Formula  System  Theory  Remark  Result
Cl in place of one Rh atom 1.8 Å below the Rh(100) surface  -  RPBE on rescaled rev-vdW-DF2 geometries  the same calculation in rev-vdW-DF2 missed its lab check on pure metals; metastable, as the impurity lies over 1 eV lower away from the site  Cl_Rh defect formation energy with chemical potentials fixed by gas-phase HCl minus ½ H2 for Cl and the elemental solid for Rh 4.08 eV; energy of the impurity at this site relative to the same kind of site 3.7 Å deep (negative means more stable here) 0.18 eV
aqueous [B(HO2)2(OH)2]⁻  tetrahedral, singlet, ligand bound by 2 O, protonated at O ×2; ligand, in any protonation state: peroxide  B3LYP-D4/C-PCM with no outer waters  -  O-H bond distance (most positive H) 0.974 Å; ZPE correction 175.8 kJ/mol; co-ordination number of the boron centre 4
amorphous InGaZnO4 (a-InGaZnO4)  O atom (neighbours Ga at 1.88 Å (which has 4 O), Zn at 1.99 Å (4 O), Zn at 2.11 Å (4 O), In at 2.26 Å (5 O); 1.75 Å from the defect) at an O vacancy (charge +2; the missing O was bonded to 1 In and 2 Zn; nearest metals In at 2.2 Å, Zn at 2.4 Å, Zn at 2.5 Å, Ga at 2.7 Å and Ga at 2.8 Å)  r²SCAN ΔSCF  not checked against measurements; a learned potential made the glass; without the cell's charged background, about 0.2 eV higher per unit of positive charge  ΔBE(O 1s) relative to the O mean in the defect-free film 0.77 eV
solid Ru(C10H14)(C10H8) (C10H14 has SMILES CC1=CCC2C=CCC1C2, C10H8 has SMILES c1ccc2ccccc2c1)  P21/c phase, molecular solid, 4 formula units in each primitive cell  r²SCAN-D4//rev-vdW-DF2  the same calculation in rev-vdW-DF2 missed its lab check on differences between like compounds  E_sub (no ZPE or thermal corrections) 116.9 kJ/mol; sublimation enthalpy at 298 K, estimated as the static lattice energy magnitude minus 2RT 111.9 kJ/mol; dispersion component (D4) of the static energy of sublimation 80.6 kJ/mol